r2SCAN+rVV10 gives the reaction Si-O + H2O → Si-OH + H-O of one molecule with one Si-O bond in amorphous-phase HfSiO$_{4}$ (reaction at Si in 4-fold O coordination, cleaving a representative 1.61 Å bond to O that is linked to 1 Si and 2 Hf at 96° and 159° to the cleaved bond) (remark: this method missed its lab check on reaction energies; a learned potential made the glass; other bonds change too; the search is unsure in glasses with a metal; the attacked bond doesn't fully break) a reaction energy relative to the gas-phase molecule and the pristine glass (negative = exothermic) of -0.01 eV.

rev-vdW-DF2//r2SCAN+rVV10 predicts that the reaction Hf(MeCp)2Me(OMe) → C14H19HfO* + H* (by C-H scission; Hf(MeCp)2Me(OMe) = methoxo(methyl)bis(methylcyclopentadienyl)hafnium) at a full inhibitor layer of ethanol (bound by EtOH → C2H5O* + ½ H2; 5.7 per nm²) on clean (0001) facet of Ru (1.57 nm² surface unit cell) (remark: not checked against measurements; an unconfirmed saddle) has a transition-state energy relative to the separated reactants of 1.30 eV, a transition-state energy relative to the adsorbed state of 1.83 eV and a shift of the transition-state energy by the inhibitor, inhibited less uninhibited surface, each at its best site of 3.03 eV.

optB88-vdW on rev-vdW-DF2 geometries gives an ordered monolayer of the thiol C4H10S (R-SH → RS* + ½ H2, R = butyl) on bare Ni(111) (5.5 molecules per nm², 2 per cell) (remark: not checked against measurements; noisy by about 0.05 eV) a bare-surface work function Φ$_{0}$ of 5.38 eV.

r²SCAN gives an O atom (bonded to 2 Ga and 2 Zn; 2.98 Å from the defect) at interstitial H (charge +1; as a hydroxyl; nearest metals Ga at 2.4 Å, Zn at 2.5 Å, Ga at 2.7 Å, Ga at 2.8 Å and Zn at 2.8 Å) in amorphous Ga-Zn-O with Ga:Zn = 2:1 (remark: not checked against measurements; a learned potential made the glass; without the cell's charged background, about 0.2 eV higher per unit of positive charge; with the core hole its sign may differ) an O 1s XPS binding energy shift (initial-state approximation) referenced to the mean of all O sites in the defect-free film of 0.53 eV and a change in the atom's initial-state O 1s binding energy on introducing the defect of 0.20 eV.

HSE06 on r2SCAN geometries predicts that an O vacancy (charge +1; the missing O was bonded to 2 Ga and 1 Zn; nearest metals Ga at 1.8 Å, Ga at 1.8 Å, Zn at 2.7 Å, Ga at 3.5 Å and Zn at 3.5 Å) in amorphous In-Ga-Zn oxide (In:Ga:Zn = 2:3:1) (remark: not checked against measurements; a learned potential made the glass; this form is never the stable one in HSE06) has an In, Ga and H hyperfine-induced ESR width (SD of the full spectrum about its centre) of 42.0 mT, an rms width of the whole ESR spectrum from In, Ga and H hyperfine coupling with the dominant nucleus omitted of 26.2 mT and a PR_spin (fraction of cell, ≈170 atoms) of 0.039.

r2SCAN ΔSCF predicts that a Zn atom (neighbours O at 1.87, 1.90 and 1.93 Å; nearest metal In at 2.99 Å; 1.94 Å from the defect) at an O vacancy (charge +2; the missing O was bonded to 1 In and 3 Zn; nearest metals Zn at 1.9 Å, Zn at 2.1 Å, In at 2.6 Å, Zn at 2.9 Å and Ga at 3.3 Å) in a-InGaZnO$_{4}$ (cooling rate 270 K/ps) (remark: not checked against measurements; a learned potential made the glass; includes a lasting rearrangement of the glass; without the cell's charged background, about 0.2 eV higher per unit of positive charge) has a Zn 2p chemical shift in binding energy, referenced to the average of all Zn sites in the defect-free film of 0.43 eV.

scalar-relativistic r2SCAN predicts that an isolated system of two neutral lanthanum atoms (most stable electronic state found within the spin-unrestricted approach) has a number of excess majority-spin electrons at a distance of 0.8 Å of 2, a number of excess majority-spin electrons at a distance of 0.9 Å of 2, a number of excess majority-spin electrons at a distance of 1 Å of 2, a number of excess majority-spin electrons at a distance of 1.1 Å of 2, a number of excess majority-spin electrons at a distance of 1.2 Å of 0.00 and a number of excess majority-spin electrons at a distance of 1.4 Å of 4.

r2SCAN+rVV10 predicts that TiO$_{2}$ in the rutile structure with Ba on 1 of the Ti sites and 1 O site left vacant in 16 formula units (most stable of the configurations tested, unstressed P1 structure, axes as in ideal rutile with a ≤ b) (remark: not checked against measurements; the rutile cell is partly reconstructed; the rutile cell can't hold a distortion that may lower it; undoped rutile TiO2 comes out much too soft; includes local shifts around the defects) has a site-averaged Ti polar displacement δ$_{a}$ of 0.159 Å, a mean Ti polar displacement ⟨u$_{b}$⟩ of 0.039 Å and a c component of the average Ti polar displacement of 0.034 Å.

PBEsol ΔSCF on r2SCAN+rVV10 geometries predicts that a C atom (in C5H7O2; bonded to 2 C and O) of reacted acetylacetone (enol) (split into C5H7O2 (on Al and N) and H (on N)) on pristine AlN(10$\bar{1}$0) (surface concentration Γ = 1.08 nm⁻²) (remark: not checked against measurements; other products may be lower) has a C 1s binding energy shift vs. gas-phase acetylacetone (reference C bonded to O and 2 C, bond lengths to non-H atoms 1.31, 1.38 and 1.49 Å) of -2.48 eV.

transition-state theory on HSE06-D3(BJ)//r2SCAN+rVV10 with a CCSD(T) cluster correction gives the reaction Si3H8(g) → SiH(SiH3)2* + H* (dissociative adsorption) at two bonded surface atoms (bare Si and bare Si) on otherwise H-saturated Si(110) (surface cell area 1.25 nm²) (remark: r2SCAN+rVV10 missed its lab check on barriers) a log10 of the rate constant in s⁻¹ from the adsorbed state at 800 °C of 10.6 and a log10 of the rate constant in s⁻¹ from the adsorbed state at 1000 °C of 10.9.

HSE predicts that a stack of SiO2 on Si(111) (model 2) (the stack's interface 2) (remark: one small model of the interface; this method missed its lab check) has a VBO (VBM of Si minus VBM of amorphous SiO$_{2}$) of 3.59 eV and an E$_{CBM}$(a-SiO$_{2}$) − E$_{CBM}$(Si) of 2.75 eV.

ωB97X-D3(BJ) predicts that the gas-phase TaCl$_{5}$ + CH$_{3}$ abstraction product complex before separation into TaCl$_{4}$ and CH$_{3}$Cl (doublet state) has a length of the Ta–Cl bond that is cleaved in the reaction of 2.66 Å, a Mayer bond order of the Ta–Cl bond broken in the reaction of 0.37, a d(C–Cl) for the bond formed by the reaction of 1.78 Å and a Mayer bond order for the carbon–chlorine bond established in the course of the reaction of 0.92.